Simulation summary

Crystal	Space group	System	Theory	Result
W2C	#162	Re interstitial	r2SCAN	QTAIM atomic charge q(Re) 0.17 e; local magnetic moment on Re 0 Bohr magnetons; Ω_rel 16.1 Å^3; shortest rhenium-carbon distance 2.14 Å; shortest rhenium-tungsten distance 2.38 Å
AlRh	#221	Re diffusing by the vacancy mechanism, on the Rh sublattice, in a pair with one Rh vacancy	r2SCAN	Bader charge of Re in the lowest-energy configuration -3.04 e; m_Re, lowest-energy state 0 Bohr magnetons; ΔV_rel (ground state) -2.6 Å^3; minimum Re-Al distance in the ground state 2.56 Å; minimum Re-Rh distance in the ground state 3.01 Å